Calculated properties

compound, system, method, remark, result
amorphous HfO₂ with 6.7 OH/nm², "reaction O-H* + BuCHCH2 → O-(BuCHCH2·H)* (BuCHCH2 = 1-hexene), in-plane cell area 1.19 nm², pressure of the gas 10 Pa", transition-state theory on ωB97M-V//r2SCAN+rVV10, r2SCAN+rVV10 missed its lab check on sticking probabilities; includes a surface proton's move; one patch of a glass that a learned potential made, log10 of the reverse rate constant in s⁻¹ at 250 °C -3.4
amorphous TiO₂ with 4.1 OH/nm², "reaction O-[C3H9Si]* + Hf(NMe2)4 → O-Hf(NMe2)3* + [C3H9Si]NMe2 (Hf(NMe2)4 = tetrakis(dimethylamido)hafnium) at a full inhibitor layer of (dimethylamino)trimethylsilane (bound by SiMe3(NMe2) + H* → SiC3H9* + C2H7N; 3.4 per nm²), less one molecule per cell,, in-plane cell area 1.46 nm², pressure of the gas 10 Pa", transition-state theory on optB88-vdW//r2SCAN+rVV10, not checked against measurements; an unconfirmed saddle; one patch of a glass that a learned potential made; with estimated vibrations, "lg(r_net / s⁻¹) per site, competing pathways excluded, T = 150 °C -17.2; lg(r_net / s⁻¹) per site, competing pathways excluded, T = 250 °C -15.1; lg(r_net / s⁻¹) per site, competing pathways excluded, T = 350 °C -13.7"
"amorphous Si₃N₄ with F and NH surface densities of 4.3 and 4.3 nm⁻², respectively", "reaction N-H* + HfCl4 → N-HfCl3* + HCl, A = 1.16 nm² per cell", rev-vdW-DF2//r2SCAN+rVV10, not checked against measurements; its edge-sharing tetrahedra may be unusually reactive; one patch of a glass that a learned potential made; the slab has a lower form, "final-state energy with products adsorbed, relative to reactants at infinite separation 0.08 eV; reaction energy from the separated reactants to the separated products 0.37 eV; by-product desorption energy 0.29 eV"
gaseous SnF4(AsH3), -, PBE0-D3(BJ), -, "dipole moment 5.88 D; HOMO eigenvalue -9.47 eV; calculated ε_LUMO − ε_HOMO 6.84 eV; vibrational zero-point energy 84.9 kJ/mol; molar entropy under standard conditions of pressure, 298 K 419 J/(mol K); wavenumber of the strongest IR-active mode in the harmonic approximation 646 cm-1"